Ti(N(CH3)2)Cp adsorbed on N/Ti-terminated TiN(100) by rev-vdW-DF2 => closest Ti(ads)–N(surf) contact 1.94 Å, d$_{min}$(Ti_ads-Ti_surf) 2.87 Å, closest N(ads)–Ti(surf) contact 2.25 Å, d(Ti–N) in the adsorbate 2.07 Å, d(C–N) in the adsorbate 1.47 Å, longest titanium-carbon bond length in the adsorbate 2.41 Å